First-principles data

We ran DFT-PBEsol on Pt4Co2Ge3 [Amm2] (+1% biaxial strain in the (001) plane) and found that its net magnetization is 0.17 Bohr magnetons per atom.
When a sheet of CrOCl is calculated with DFT-PBEsol, the net magnetization is 1.00 Bohr magnetons per atom.
We ran DFT-PBE on tetragonal LuCuNiGe2 [P4/nmm] and found that its net magnetization is 0.00 Bohr magnetons per atom.
When Mg3NiO4 [Pm-3m] is calculated with DFT (LDA) (remark: not the ground state; doubtful), the net magnetization is 0.02 Bohr magnetons per atom.
We ran WC on tetragonal BaSrRu2O6 [P4/mmm] (-3% biaxial strain in the (001) plane) (remark: doubtful) and found that its net magnetization is 0.25 Bohr magnetons per atom.
We ran DFT-PBE on V12AlSn3 [Pmmm] and found that its net magnetization is 0.00 Bohr magnetons per atom.
When CuAu-I-type PtMn (+1% biaxial strain in the (110) plane, other dimensions held) is calculated with DFT-PBEsol (remark: not the ground state), the net magnetization is 2.13 Bohr magnetons per atom.
When cubic AgCuCoIn [F-43m] (at 10 GPa) is calculated with DFT-PBEsol, the net magnetization is 0.11 Bohr magnetons per atom.